DFT results

crystal & symmetry & case & functional & remark & result & expt. \\
\hline
ordered In$_{0.25}$Al$_{0.75}$N & P-43m, No. 215 & temperature: 300 & HSE06 & - & lattice thermal conductivity along the most conductive direction at room temperature from the Boltzmann transport equation with HSE06 103.14 W m-1 K-1; average isotopically pure lattice thermal conductivity at room temperature (BTE, HSE06) 103.69 W m-1 K-1; HSE06-BTE ratio of four-phonon to total scattering for heat-conducting modes at room temperature 2.0 %; MFP below which phonons contribute 50% of κ$_{lat}$ at room temperature (HSE06, BTE) 249.8 nm; aa component of the lattice thermal conductivity tensor at room temperature (phonon Boltzmann equation, DFT-HSE06) 103.14 W m-1 K-1; phononic thermal conductivity κ$_{ph}$ parallel to the crystallographic b axis at room temperature from the BTE at the HSE06 level 103.14 W m-1 K-1 & - \\
NaY$_{2}$Hf$_{4}$C$_{2}$N$_{5}$ & R-3m, No. 166 & temperature: 300 & HSE06 & - & lattice thermal conductivity along the most conductive direction at room temperature from the Boltzmann transport equation with HSE06 20.39 W m-1 K-1; average isotopically pure lattice thermal conductivity at room temperature (BTE, HSE06) 14.90 W m-1 K-1; HSE06-BTE ratio of four-phonon to total scattering for heat-conducting modes at room temperature 8.3 %; MFP below which phonons contribute 50% of κ$_{lat}$ at room temperature (HSE06, BTE) 26.4 nm; aa component of the lattice thermal conductivity tensor at room temperature (phonon Boltzmann equation, DFT-HSE06) 20.39 W m-1 K-1; phononic thermal conductivity κ$_{ph}$ parallel to the crystallographic b axis at room temperature from the BTE at the HSE06 level 20.39 W m-1 K-1 & - \\
ordered Sn$_{0.2}$Si$_{0.8}$ & R-3m, No. 166 & temperature: 300 & HSE06 & - & lattice thermal conductivity along the most conductive direction at room temperature from the Boltzmann transport equation with HSE06 51.76 W m-1 K-1; average isotopically pure lattice thermal conductivity at room temperature (BTE, HSE06) 44.68 W m-1 K-1; HSE06-BTE ratio of four-phonon to total scattering for heat-conducting modes at room temperature 9.0 %; MFP below which phonons contribute 50% of κ$_{lat}$ at room temperature (HSE06, BTE) 127.1 nm; aa component of the lattice thermal conductivity tensor at room temperature (phonon Boltzmann equation, DFT-HSE06) 51.76 W m-1 K-1; phononic thermal conductivity κ$_{ph}$ parallel to the crystallographic b axis at room temperature from the BTE at the HSE06 level 51.76 W m-1 K-1 & - \\
TiGe$_{7}$O$_{16}$ & P2/m, No. 10 & - & HSE06 & - & lattice thermal conductivity along the most conductive direction at room temperature from the Boltzmann transport equation with HSE06 40.81 W m-1 K-1 & - \\
B$_{6}$P & R-3m, No. 166 & temperature: 300, grain: 20 & HSE06 & - & lattice thermal conductivity along the most conductive direction at room temperature from the Boltzmann transport equation with HSE06 229.04 W m-1 K-1; average isotopically pure lattice thermal conductivity at room temperature (BTE, HSE06) 251.19 W m-1 K-1; HSE06-BTE ratio of four-phonon to total scattering for heat-conducting modes at room temperature 0.9 %; MFP below which phonons contribute 50% of κ$_{lat}$ at room temperature (HSE06, BTE) 601.8 nm; aa component of the lattice thermal conductivity tensor at room temperature (phonon Boltzmann equation, DFT-HSE06) 229.04 W m-1 K-1; phononic thermal conductivity κ$_{ph}$ parallel to the crystallographic b axis at room temperature from the BTE at the HSE06 level 229.04 W m-1 K-1 & thermal conductivity 38 W/(m K) (boron carbide type, polycrystal, 300 K) \\
Ni(BrO3)2 & Pa-3 & temperature: 300 & HSE06 & without scattering by spins & lattice thermal conductivity along the most conductive direction at room temperature from the Boltzmann transport equation with HSE06 1.78 W m-1 K-1; average isotopically pure lattice thermal conductivity at room temperature (BTE, HSE06) 1.78 W m-1 K-1; aa component of the lattice thermal conductivity tensor at room temperature (phonon Boltzmann equation, DFT-HSE06) 1.78 W m-1 K-1; phononic thermal conductivity κ$_{ph}$ parallel to the crystallographic b axis at room temperature from the BTE at the HSE06 level 1.78 W m-1 K-1; HSE06 κ$_{ph}$(300 K) along the crystallographic c axis from the Peierls–Boltzmann equation 1.78 W m-1 K-1 & - \\
CsTiWO$_{4}$(AsO$_{4}$) & P3, No. 143 & temperature: 300 & HSE06 & - & lattice thermal conductivity along the most conductive direction at room temperature from the Boltzmann transport equation with HSE06 1.04 W m-1 K-1; average isotopically pure lattice thermal conductivity at room temperature (BTE, HSE06) 0.83 W m-1 K-1; HSE06-BTE ratio of four-phonon to total scattering for heat-conducting modes at room temperature 33.5 %; MFP below which phonons contribute 50% of κ$_{lat}$ at room temperature (HSE06, BTE) 2.2 nm; aa component of the lattice thermal conductivity tensor at room temperature (phonon Boltzmann equation, DFT-HSE06) 1.04 W m-1 K-1; phononic thermal conductivity κ$_{ph}$ parallel to the crystallographic b axis at room temperature from the BTE at the HSE06 level 1.04 W m-1 K-1 & - \\
Ti2O3 & Immm & temperature: 300 & HSE06 & without scattering by spins & lattice thermal conductivity along the most conductive direction at room temperature from the Boltzmann transport equation with HSE06 26.68 W m-1 K-1; average isotopically pure lattice thermal conductivity at room temperature (BTE, HSE06) 21.79 W m-1 K-1; aa component of the lattice thermal conductivity tensor at room temperature (phonon Boltzmann equation, DFT-HSE06) 22.73 W m-1 K-1; phononic thermal conductivity κ$_{ph}$ parallel to the crystallographic b axis at room temperature from the BTE at the HSE06 level 15.29 W m-1 K-1; HSE06 κ$_{ph}$(300 K) along the crystallographic c axis from the Peierls–Boltzmann equation 26.68 W m-1 K-1 & Ti2O3 (corundum type, R-3c): thermal conductivity 4.4 W/(m K) (298 K, lattice part) \\
Li4TaNb3O12 & R3 & - & HSE06 & - & lattice thermal conductivity along the most conductive direction at room temperature from the Boltzmann transport equation with HSE06 3.50 W m-1 K-1 & - \\
Li$_{5}$TaO$_{5}$ & C2/m, No. 12 & temperature: 300, grain: 20 & HSE06 & - & lattice thermal conductivity along the most conductive direction at room temperature from the Boltzmann transport equation with HSE06 6.33 W m-1 K-1; average isotopically pure lattice thermal conductivity at room temperature (BTE, HSE06) 4.35 W m-1 K-1; HSE06-BTE ratio of four-phonon to total scattering for heat-conducting modes at room temperature 16.1 %; MFP below which phonons contribute 50% of κ$_{lat}$ at room temperature (HSE06, BTE) 15.5 nm; aa component of the lattice thermal conductivity tensor at room temperature (phonon Boltzmann equation, DFT-HSE06) 3.32 W m-1 K-1; phononic thermal conductivity κ$_{ph}$ parallel to the crystallographic b axis at room temperature from the BTE at the HSE06 level 6.33 W m-1 K-1 & - \\
Y3CuO6 & P-1 & temperature: 300, grain: 10 & HSE06 & - & lattice thermal conductivity along the most conductive direction at room temperature from the Boltzmann transport equation with HSE06 7.78 W m-1 K-1; average isotopically pure lattice thermal conductivity at room temperature (BTE, HSE06) 6.83 W m-1 K-1; HSE06-BTE ratio of four-phonon to total scattering for heat-conducting modes at room temperature 8.8 %; MFP below which phonons contribute 50% of κ$_{lat}$ at room temperature (HSE06, BTE) 53.7 nm; aa component of the lattice thermal conductivity tensor at room temperature (phonon Boltzmann equation, DFT-HSE06) 7.22 W m-1 K-1; phononic thermal conductivity κ$_{ph}$ parallel to the crystallographic b axis at room temperature from the BTE at the HSE06 level 7.50 W m-1 K-1 & - \\
Cs$_{4}$CdBi$_{2}$ & R-3m, No. 166 & temperature: 300 & HSE06 & - & lattice thermal conductivity along the most conductive direction at room temperature from the Boltzmann transport equation with HSE06 0.42 W m-1 K-1; average isotopically pure lattice thermal conductivity at room temperature (BTE, HSE06) 0.38 W m-1 K-1; HSE06-BTE ratio of four-phonon to total scattering for heat-conducting modes at room temperature 15.7 %; MFP below which phonons contribute 50% of κ$_{lat}$ at room temperature (HSE06, BTE) 9.9 nm; aa component of the lattice thermal conductivity tensor at room temperature (phonon Boltzmann equation, DFT-HSE06) 0.42 W m-1 K-1; phononic thermal conductivity κ$_{ph}$ parallel to the crystallographic b axis at room temperature from the BTE at the HSE06 level 0.42 W m-1 K-1 & - \\
YSi$_{8}$O & R-3m, No. 166 & temperature: 300 & HSE06 & - & lattice thermal conductivity along the most conductive direction at room temperature from the Boltzmann transport equation with HSE06 39.58 W m-1 K-1; average isotopically pure lattice thermal conductivity at room temperature (BTE, HSE06) 32.10 W m-1 K-1; HSE06-BTE ratio of four-phonon to total scattering for heat-conducting modes at room temperature 5.1 %; MFP below which phonons contribute 50% of κ$_{lat}$ at room temperature (HSE06, BTE) 68.5 nm; aa component of the lattice thermal conductivity tensor at room temperature (phonon Boltzmann equation, DFT-HSE06) 39.58 W m-1 K-1; phononic thermal conductivity κ$_{ph}$ parallel to the crystallographic b axis at room temperature from the BTE at the HSE06 level 39.58 W m-1 K-1 & - \\
CoAlO3 & R-3 & temperature: 300 & HSE06 & - & lattice thermal conductivity along the most conductive direction at room temperature from the Boltzmann transport equation with HSE06 44.76 W m-1 K-1; average isotopically pure lattice thermal conductivity at room temperature (BTE, HSE06) 44.17 W m-1 K-1; HSE06-BTE ratio of four-phonon to total scattering for heat-conducting modes at room temperature 1.7 %; MFP below which phonons contribute 50% of κ$_{lat}$ at room temperature (HSE06, BTE) 81.2 nm; aa component of the lattice thermal conductivity tensor at room temperature (phonon Boltzmann equation, DFT-HSE06) 44.76 W m-1 K-1; phononic thermal conductivity κ$_{ph}$ parallel to the crystallographic b axis at room temperature from the BTE at the HSE06 level 44.76 W m-1 K-1 & - \\
MoF3 & P6322 & temperature: 300 & HSE06 & without scattering by spins & lattice thermal conductivity along the most conductive direction at room temperature from the Boltzmann transport equation with HSE06 15.35 W m-1 K-1; average isotopically pure lattice thermal conductivity at room temperature (BTE, HSE06) 10.45 W m-1 K-1; aa component of the lattice thermal conductivity tensor at room temperature (phonon Boltzmann equation, DFT-HSE06) 7.74 W m-1 K-1; phononic thermal conductivity κ$_{ph}$ parallel to the crystallographic b axis at room temperature from the BTE at the HSE06 level 7.74 W m-1 K-1; HSE06 κ$_{ph}$(300 K) along the crystallographic c axis from the Peierls–Boltzmann equation 15.35 W m-1 K-1 & - \\
Ca$_{2}$Ga$_{2}$TeO$_{8}$ & C2/m, No. 12 & temperature: 300 & HSE06 & - & lattice thermal conductivity along the most conductive direction at room temperature from the Boltzmann transport equation with HSE06 6.71 W m-1 K-1; average isotopically pure lattice thermal conductivity at room temperature (BTE, HSE06) 6.04 W m-1 K-1; HSE06-BTE ratio of four-phonon to total scattering for heat-conducting modes at room temperature 4.9 %; MFP below which phonons contribute 50% of κ$_{lat}$ at room temperature (HSE06, BTE) 32.0 nm; aa component of the lattice thermal conductivity tensor at room temperature (phonon Boltzmann equation, DFT-HSE06) 6.49 W m-1 K-1; phononic thermal conductivity κ$_{ph}$ parallel to the crystallographic b axis at room temperature from the BTE at the HSE06 level 6.71 W m-1 K-1 & - \\
BeBPS & R3m, No. 160 & temperature: 300 & HSE06 & - & lattice thermal conductivity along the most conductive direction at room temperature from the Boltzmann transport equation with HSE06 256.57 W m-1 K-1; average isotopically pure lattice thermal conductivity at room temperature (BTE, HSE06) 259.96 W m-1 K-1; HSE06-BTE ratio of four-phonon to total scattering for heat-conducting modes at room temperature 3.7 %; MFP below which phonons contribute 50% of κ$_{lat}$ at room temperature (HSE06, BTE) 479.0 nm; aa component of the lattice thermal conductivity tensor at room temperature (phonon Boltzmann equation, DFT-HSE06) 256.57 W m-1 K-1; phononic thermal conductivity κ$_{ph}$ parallel to the crystallographic b axis at room temperature from the BTE at the HSE06 level 256.57 W m-1 K-1 & - \\
Ni2O3 & C2/m & temperature: 300 & HSE06 & without scattering by spins & lattice thermal conductivity along the most conductive direction at room temperature from the Boltzmann transport equation with HSE06 40.88 W m-1 K-1; average isotopically pure lattice thermal conductivity at room temperature (BTE, HSE06) 24.30 W m-1 K-1; aa component of the lattice thermal conductivity tensor at room temperature (phonon Boltzmann equation, DFT-HSE06) 14.67 W m-1 K-1; phononic thermal conductivity κ$_{ph}$ parallel to the crystallographic b axis at room temperature from the BTE at the HSE06 level 40.88 W m-1 K-1; HSE06 κ$_{ph}$(300 K) along the crystallographic c axis from the Peierls–Boltzmann equation 11.30 W m-1 K-1 & - \\
La$_{2}$W$_{2}$O$_{9}$ & P-1, No. 2 & - & HSE06 & - & lattice thermal conductivity along the most conductive direction at room temperature from the Boltzmann transport equation with HSE06 2.51 W m-1 K-1 & - \\
GeVO4 & I41md & temperature: 300 & HSE06 & without scattering by spins & lattice thermal conductivity along the most conductive direction at room temperature from the Boltzmann transport equation with HSE06 18.30 W m-1 K-1; average isotopically pure lattice thermal conductivity at room temperature (BTE, HSE06) 15.77 W m-1 K-1; aa component of the lattice thermal conductivity tensor at room temperature (phonon Boltzmann equation, DFT-HSE06) 14.25 W m-1 K-1; phononic thermal conductivity κ$_{ph}$ parallel to the crystallographic b axis at room temperature from the BTE at the HSE06 level 14.25 W m-1 K-1; HSE06 κ$_{ph}$(300 K) along the crystallographic c axis from the Peierls–Boltzmann equation 18.30 W m-1 K-1 & - \\
beta-NaFeO2-type ZnGeN$_{2}$ & - & temperature: 300 & HSE06 & - & lattice thermal conductivity along the most conductive direction at room temperature from the Boltzmann transport equation with HSE06 67.44 W m-1 K-1; average isotopically pure lattice thermal conductivity at room temperature (BTE, HSE06) 68.96 W m-1 K-1; HSE06-BTE ratio of four-phonon to total scattering for heat-conducting modes at room temperature 3.5 %; MFP below which phonons contribute 50% of κ$_{lat}$ at room temperature (HSE06, BTE) 463.4 nm; aa component of the lattice thermal conductivity tensor at room temperature (phonon Boltzmann equation, DFT-HSE06) 60.47 W m-1 K-1; phononic thermal conductivity κ$_{ph}$ parallel to the crystallographic b axis at room temperature from the BTE at the HSE06 level 64.10 W m-1 K-1 & - \\
Pb$_{3}$As$_{4}$O$_{9}$ & R3m, No. 160 & temperature: 300 & HSE06 & - & lattice thermal conductivity along the most conductive direction at room temperature from the Boltzmann transport equation with HSE06 1.08 W m-1 K-1; average isotopically pure lattice thermal conductivity at room temperature (BTE, HSE06) 1.05 W m-1 K-1; HSE06-BTE ratio of four-phonon to total scattering for heat-conducting modes at room temperature 14.6 %; MFP below which phonons contribute 50% of κ$_{lat}$ at room temperature (HSE06, BTE) 19.8 nm; aa component of the lattice thermal conductivity tensor at room temperature (phonon Boltzmann equation, DFT-HSE06) 1.08 W m-1 K-1; phononic thermal conductivity κ$_{ph}$ parallel to the crystallographic b axis at room temperature from the BTE at the HSE06 level 1.08 W m-1 K-1 & - \\
Ni(NO$_{3}$)$_{2}$ & Pa-3, No. 205 & temperature: 300 & HSE06 & without scattering by spins & lattice thermal conductivity along the most conductive direction at room temperature from the Boltzmann transport equation with HSE06 1.99 W m-1 K-1; average isotopically pure lattice thermal conductivity at room temperature (BTE, HSE06) 2.00 W m-1 K-1; aa component of the lattice thermal conductivity tensor at room temperature (phonon Boltzmann equation, DFT-HSE06) 1.99 W m-1 K-1; phononic thermal conductivity κ$_{ph}$ parallel to the crystallographic b axis at room temperature from the BTE at the HSE06 level 1.99 W m-1 K-1; HSE06 κ$_{ph}$(300 K) along the crystallographic c axis from the Peierls–Boltzmann equation 1.99 W m-1 K-1 & - \\
4H-GaP & P6$_{3}$mc, No. 186 & temperature: 300 & HSE06 & - & lattice thermal conductivity along the most conductive direction at room temperature from the Boltzmann transport equation with HSE06 102.73 W m-1 K-1; average isotopically pure lattice thermal conductivity at room temperature (BTE, HSE06) 106.07 W m-1 K-1; HSE06-BTE ratio of four-phonon to total scattering for heat-conducting modes at room temperature 16.4 %; MFP below which phonons contribute 50% of κ$_{lat}$ at room temperature (HSE06, BTE) 981.7 nm; aa component of the lattice thermal conductivity tensor at room temperature (phonon Boltzmann equation, DFT-HSE06) 102.73 W m-1 K-1; phononic thermal conductivity κ$_{ph}$ parallel to the crystallographic b axis at room temperature from the BTE at the HSE06 level 102.73 W m-1 K-1 & GaP (zincblende, F-43m): thermal conductivity 110 W/(m K) (298 K) \\